First-principles data

auricupride (AuCu3), sheared by +2.4% between the [001] and [110] axes / r2SCAN / electronic DOS in a window of about ±0.2 eV centered on the Fermi energy: 0.283 states/eV per atom / Fermi velocity averaged over the Fermi surface: 9.083 10⁵ m/s / strain energy Es: 1.150 meV/atom / shear component of the stress tensor: 1.508 GPa
Ru3Cu2Al5 (P2/m, No. 10) / PBEsol / electronic DOS in a window of about ±0.2 eV centered on the Fermi energy: 0.268 states/eV per atom
SrCuO2 (Cmcm, No. 63), external pressure of 20 GPa / PBEsol / electronic DOS in a window of about ±0.2 eV centered on the Fermi energy: 0.162 states/eV per atom
LaNiAl (P-62m, No. 189), biaxially strained by +2.4% in the (0001) plane, cell otherwise fixed / PBEsol / electronic DOS in a window of about ±0.2 eV centered on the Fermi energy: 0.760 states/eV per atom / strain energy Es: 10.53 meV/atom / average in-plane normal stress (+ tensile, − compressive): 3.451 GPa